Q: What does PBE0-D3(BJ)//ωB97X-D3(BJ) give for the gas-phase dissociative electron attachment e⁻ + PCl2(OtBu) → PCl2⁻ + OtBu (remark: not checked against measurements)?
A: The minimum energy thermochemically required for the reaction at 0 K is 2.01 eV.

Q: What does DFT-r2SCAN give for a Ga atom (bonded to 4 O; 3.20 Å from the defect) at interstitial H (charge -1; as a hydroxyl; nearest metals Ga at 2.3 Å, Zn at 2.4 Å, Zn at 2.7 Å, Zn at 2.8 Å and In at 3.0 Å) in a-In–Ga–Zn–O with cation ratio In:Ga:Zn = 1:3:6 (remark: not checked against measurements; a learned potential made the glass; metals trap two of the electrons, and in HSE06 such forms are almost never as stable as charge +1; without the cell's charged background, about 0.2 eV higher per unit of positive charge; with the core hole its sign may differ)?
A: The initial-state gallium 1s core-electron binding energy minus its mean value in the film without defects is 0.33 eV and the change in the atom's initial-state Ga 1s binding energy on introducing the defect is 0.22 eV.

Q: What does ωB97M-V/SMD//B3LYP-D4 with no outer waters give for the aqueous conversion of [Ce(H2PO4)(OH)(H2O)6]²⁺ (dodecahedral, singlet, ligand bound by 1 phosphoryl O, protonated at phosphoryl O ×2) to [Ce(H2PO4)(OH)(H2O)5]²⁺ (square antiprismatic, singlet, ligand bound by 2 phosphoryl O, protonated at phosphoryl O ×2) (balanced by liquid water; ligand, in any protonation state: phosphate) (remark: not checked against measurements)?
A: The standard Gibbs energy change at 25 °C is 1.5 kJ/mol.

Q: What does HSE06 + transition-state theory with a kT/h prefactor give for an N vacancy near the interface of SiO2 on GaN(1-100) (0.5 Å into the GaN from interface 1, total charge +1, reaction: the N vacancy + H2 → 2 H on its cations) (remark: one path at one site in one model; may include a change elsewhere in the stack; not checked against measurements)?
A: The log10 of the ZPE-corrected reverse rate constant in s⁻¹ at 125 °C is -7.2 and the log10 of the ZPE-corrected reverse rate constant in s⁻¹ at 400 °C is 1.3.

Q: What does ωB97X-D3(BJ) give for the gas-phase reaction Hf(CH3O)3Cp + Si(OH)(NH2)3 → Hf(OSi(NH2)3)(CH3O)2Cp + CH3OH (second reactant: a molecular model of a silanol on nitride; surface modeled: silicon nitride)?
A: The reaction entropy ΔS_r (298 K, 1 bar) is -38.1 J/(mol K) and the ΔZPVE from reactants to products is 1.9 kJ/mol.

Q: What does DFT-HSE06 give for interstitial hydrogen near the interface of SiO2 with Si0.5Ge0.5(001) pseudomorphically strained to Si (2.1 Å into Si0.5Ge0.5 from interface 1, Si coordination 2 (charge +1) and 1 (charge -1)) (remark: one site in one model; its depth differs with its charge; this method missed its lab check)?
A: The ε(+1/-1) − E_VBM, Si0.5Ge0.5 is 0.28 eV, the E_c − E(+1/-1), Si0.5Ge0.5 is 0.46 eV, the ε(+1/-1) − E_VBM, a-SiO2 is 4.26 eV and the CTL (+1/-1) depth below the a-SiO2 CBM is 3.21 eV.

Q: What does r²SCAN+rVV10//rev-vdW-DF2 give for CH3CHCHC adsorbed on Si-terminated ZrSi2(021) (axes c < a < b) (remark: the same calculation in rev-vdW-DF2 missed its lab check)?
A: The E_f (vs. CH4(g), H2(g)) is 3.85 eV.

Q: What does ωB97M-V/C-PCM//B3LYP-D4 give for the splitting by F⁻, with water as the solvent, of the Ge–N bond in the Ge(OH)3-NH2 cluster used to model the oxidised surface of a nitride of germanium (3 additional explicit water molecules, 1 M etchant, associative mechanism) (remark: this method missed its lab check)?
A: The Gibbs free energy change for forming the third intermediate (adduct) from the isolated reactants at 25 °C is 22.2 kJ/mol, the G(TS4) − G(separated reactants) for Ge-N cleavage at 25 °C is 31.3 kJ/mol and the relative Gibbs energy of the post-reaction complex (25 °C, separated reactants as zero) is -21.8 kJ/mol.

Q: What does DD-r²SCAN give for F on O's site next to N on O's site in monoclinic ZrO2 (space group P21/c) (in its lowest form at each charge) (remark: not checked against measurements)?
A: The relaxation volume ΔV_rel of the 0 charge state is 2.4 Å³, the dE_f/dε for biaxial strain in the (001) plane, tension positive, q = 0 is -35 meV/% and the formation energy change per unit tensile strain under [100] uniaxial stress, defect charge 0 is -27 meV/%.

Q: What does r²SCAN+rVV10 give for a free-standing (210) film of 7 cation layers cut from antipolar orthorhombic (Pbca) HfO2 (indexed on a 10.0 × 5.2 × 5.0 Å cell, bare) (remark: not checked against measurements)?
A: The average bond length of 2-fold coordinated O at the surface with the lower vacuum level is 1.99 Å, the average Bader charge of 2-fold cation-coordinated oxygen at the lower-vacuum-level surface is -1.25 e, the average bond length of 3-fold coordinated O at the surface with the lower vacuum level is 2.10 Å and the average Bader charge of 3-fold cation-coordinated oxygen at the lower-vacuum-level surface is -1.31 e.

Q: What does DFT-r2SCAN give for an Na atom inserted into amorphous Al3O3N (net charge +1, mean of per-cell minimum-energy sites) (remark: this method missed its lab check; a learned potential made the glass)?
A: The nearest-neighbor distance of Na is 2.17 Å.

Task: estimate the optB88-vdW//rev-vdW-DF2 result for Al(C2H5)2Cl(a) → Al(C2H5)Cl(a) + C2H5(a), Al3Sc(111), Al/Sc termination (remark: this method puts whole depositions too far uphill).
Answer: ΔE of reaction with adsorbates at infinite separation -0.01 eV